compound; space group; system; method; remark; result
Al2NP(11-20) slab; P3m1, No. 156; t_film = 3.5 Å; HSE06; -; theoretical minimum direct band gap 3.672 eV
Pb2SSe; R-3m; neutral H interstitial, under +1.5% of biaxial strain in the (0001) plane ({111} on the underlying cubic axes), 28-atom cell, from the pure elements; r2SCAN; doubtful: it includes the strain energy of another functional's geometry; defect formation enthalpy ΔH_f 1.00 eV
AlAs; -; film with its surfaces parallel to the (110) planes, thickness ≈ 14 Å, P substituted for the outermost As; PBEsol; -; theoretical minimum direct band gap 1.258 eV
ordered Hf0.5Zr0.25Ti0.25O2; Pm, No. 6; neutral O monovacancy (V_{O}) (next to 2 Hf and 1 Ti), 24-atom simulation cell; PBEsol; -; "mean outward displacement of first-shell atoms from the defect site 0.007 angstrom; greatest distance moved by any host atom 0.149 angstrom"
Ga2AlP2Sb; Imm2, No. 44; Pb-on-Ga substitution (Pb_{Ga}) (next to 2 P and 2 Sb), 1-in-10 doping, with -2.25% equibiaxial strain parallel to (001), a {001} plane of the underlying tetragonal lattice; r2SCAN; doubtful: it includes the strain energy of another functional's geometry; ΔE_sub 2.15 eV
Pb3S2Se(11-20) slab; P-3m1, No. 164; t_film = 4.2 Å; HSE06; -; theoretical energy gap 2.35 eV
NiAs-type CrTe; P63/mmc, No. 194; Br-on-Te substitution (Br_{Te}), 16.7% Br-doped; HSEsol; -; "total magnetic moment per cell 25 μ_B; highest spin magnetic moment among all atomic sites 4.070 μ_B"
ordered Hf0.5Zr1.5Au3In3; I-42m, No. 121; -; r2SCAN; -; mean atomic volume 20.0 Å³/atom
ordered Sc0.25In0.5Al0.25N(0 1 0) slab; Cm, No. 8; t_film = 8.5 Å; PBEsol; -; ionisation energy 4.92 eV
CoPt2Al2(0 1 0) slab; Imm2, No. 44; t_film = 5.6 Å; PBE; -; surface energy 1.72 J/m²
Si3C; R3m, No. 160; B-on-C substitution (B_{C}), 11.1% B-doped; GFN1-xTB (tight binding); doubtful: it relaxed to a cell whose proportions differ from the given one's by over 8%; electronic density of states near the Fermi level (within about 0.4 eV) 0.129 states/eV per atom
LuFeGaO4; R3m, No. 160; neutral interstitial H atom (H_{i}), 28-atom cell, chemical potentials of the pure elements; PBEsol; doubtful: it includes the strain energy of another functional's geometry; defect formation enthalpy ΔH_f 0.08 eV
ordered Hf0.25Zr0.75O2; C2/m, No. 12; -; rSCAN; doubtful: it includes the strain energy of another functional's geometry; formation energy per atom -3.79 eV/atom
Cd6SnSb; P4/mmm; -; r2SCAN; doubtful; electronic density of states near the Fermi level (within about 0.4 eV) 0.405 states/eV per atom
ordered Mg0.5Cd0.5SO4; Amm2, No. 38; -; r2SCAN+D4; -; electron effective mass m* 0.49 m0
Ta2TiC3(0 0 1) slab; Immm, No. 71; t_film = 14.1 Å; r2SCAN; -; E_vac − E_F 4.03 eV
Sn2GeSe6; C2/m, No. 12; 2D form, 2-layer-thick film; LDA; -; theoretical energy gap 0.17 eV
ordered Mg0.5Hg0.25Zn0.25O; Pmmm, No. 47; Sb-on-Mg substitution (Sb_{Mg}) (site 1 of 2), 25% Sb-doped, under +1% (100) epitaxial strain; LDA; -; electronic density of states near the Fermi level (within about 0.4 eV) 0.101 states/eV per atom
HfV3(0 1 0) slab; Cmmm, No. 65; t_film = 9.2 Å; PBEsol; -; surface energy 1.88 J/m²
MgZnSi2O6; R3; -; rigid-ion Morse (force field); -; "G_Hill 78.40 GPa; Hill-averaged Young's modulus 207.3 GPa; stiffness matrix element C11 369.4 GPa; stiffness matrix element C12 160.1 GPa; stiffness matrix element C13 82.21 GPa; stiffness matrix element C33 364.0 GPa"
ordered In0.5Ga0.3Al0.2Sb; Pm, No. 6; -; r2SCAN; doubtful: the gap is so narrow that the bands may be inverted; direction-averaged hole mass m_h (harmonic mean) 0.056 m0
SiGe2N4; P21/m, No. 11; -; HSE06; -; theoretical energy gap 4.21 eV
Ga4Al2N5P; P3m1, No. 156; -; r2SCAN+rVV10; -; electronic density of states near the Fermi level (within about 0.4 eV) 0.039 states/eV per atom
AlZr; P-6m2; V substituting for Zr, 1 in 18; MACE-MPA-0 (machine-learned potential); -; ΔE_sub 0.90 eV